Crystal & Symmetry & Case & Theory & Remark & Maximum zone-center phonon frequency (no LO-TO splitting) [cm⁻¹] \\
\hline
C2H12F6N6Ti & C2/m, #12 & at 2 GPa & rVV10 & without LO-TO splitting & 3463 \\
zinc-blende MgSe & F-43m & - & r2SCAN meta-GGA & without LO-TO splitting & 274 \\
Fe2 Ni1 Pt1 Sn4 Ta4 & I-4, #82 & - & DFT (PBEsol) & without LO-TO splitting & 294 \\
K1 O6 Pb1 Ti2 & C2/c, #15 & - & MACE-MPA-0 (machine-learned potential) & without LO-TO splitting & 810 \\
Co1 Pt1 & P4/mmm, #123 & on the lattice of RuPt & DFT (PBEsol) & without LO-TO splitting & 160 \\
C10F8 & P21/c & - & r²SCAN+D3(BJ) & without LO-TO splitting & 1686 \\
Fe5 Pt2 & C2/m, #12 & - & EAM (force field) & without LO-TO splitting & 324 \\
WC & Fm-3m & on the lattice of TaC & r2SCAN meta-GGA & without LO-TO splitting & 271 \\
CoPt2Al2 & Imm2 & - & PET-OMat-S (machine-learned potential) & without LO-TO splitting & 373 \\
NiAl3 (nickel trialuminide) & Pmmm, #47 & +0.8% biaxial strain in the (001) plane & EAM (force field) & without LO-TO splitting & 376 \\
Be3 Mg3 Se5 Te1 & P3m1, #156 & - & PET-OMat-S+D3(BJ) (machine-learned potential) & without LO-TO splitting & 558 \\
Cd1 Mg1 Pd1 Zr1 & F-43m, #216 & - & PET-OMat-S (machine-learned potential) & without LO-TO splitting & 230 \\
Cd3 S1 Te3 Zn1 & R3m, #160 & - & Stillinger-Weber (force field) & without LO-TO splitting & 341 \\
Pt6 Sn1 W1 & P4/mmm, #123 & - & MACE-MPA-0 (machine-learned potential) & without LO-TO splitting & 163 \\
Ca1 Cs2 Pb2 Te4 & C2/m, #12 & - & PET-OMat-S (machine-learned potential) & without LO-TO splitting & 162 \\
Co1 In1 Ni1 Sb1 & Pmma, #51 & - & MACE-MPA-0 (machine-learned potential) & without LO-TO splitting & 228 \\
Co3 Pt2 Si5 & P4/mmm, #123 & - & PET-OMat-S (machine-learned potential) & without LO-TO splitting & 376 \\
Al1 As3 Ga4 Sb2 & Imm2, #44 & - & PET-MAD-S 1.6 (machine-learned potential) & without LO-TO splitting & 359 \\
Mg2 Ti1 Zn1 & P4/mmm, #123 & - & r2SCAN meta-GGA & without LO-TO splitting & 339 \\
Co1 Mo1 Ti1 Zr1 & P4mm, #99 & - & PET-OMat-S (machine-learned potential) & without LO-TO splitting & 276 \\
F6 Pb1 Re1 & R-3m, #166 & - & SevenNet-0 (machine-learned potential) & without LO-TO splitting & 588 \\
Gd6 O12 U1 & R-3, #148 & - & MACE-MPA-0 (machine-learned potential) & without LO-TO splitting & 661 \\
Co3 Ni2 Si5 & P4/mmm, #123 & - & DFT (PBEsol) & without LO-TO splitting & 374 \\
vacancy-ordered double perovskite rubidium chloroplatinate & - & - & DFT (PBEsol) & without LO-TO splitting & 339 \\